First-principles data

formula  symmetry  functional  result
monoclinic Ba3Sr6Mg  P21/m  DFT-r2SCAN  ΔHf 0.01 eV atom⁻¹
Sc6Ru5Ag  Immm  DFT-r2SCAN  mean atomic volume 16.7 Å3/atom
tetragonal La2RhPd3Al4  P-4m2  DFT-r2SCAN  lanthanum 5d occupation number per atom 2.1; EF-referenced center of mass of the occupied La 5d partial DOS -2.41 eV; lanthanum 4f occupation number per atom 0.2; EF-referenced center of mass of the occupied La 4f partial DOS -1.96 eV; rhodium 4d occupation number per atom 8.5; EF-referenced center of mass of the occupied Rh 4d partial DOS -2.70 eV
C15H20Cl2SiZr  P-1  r2SCAN+rVV10 shifted to the HSE06 gap  principal refractive index at 589 nm (23° from b) 1.80; refractive index at 44° from [001] at a wavelength of 589 nm 1.80; refractive index at 46° from [001] at a wavelength of 589 nm 1.81
Ca3RhBi3  C2/m  r2SCAN+rVV10  density of states at the Fermi level 0.53 per eV per atom
rhombohedral La3MgZn4  R-3m  DFT-r2SCAN  color coordinate L* 85; redness (a*) -2; colour coordinate b* 5; chroma in the CIE L*a*b* colour space 6
monoclinic SrAl2SiS6  C2/c  r2SCAN+rVV10  shear elastic modulus 11.1 GPa; tensile modulus 29.8 GPa; ν 0.34; calculated density 2.45 g/cm^3; hydrostatic bulk modulus 29.8 GPa; elastic anisotropy index Aᵁ 5.3
orthorhombic HoTeI  Pmmn  r2SCAN+rVV10  a-axis electron effective mass 0.55 m₀; electron effective mass along b 0.62 m₀; electron effective mass along c 1.0 m₀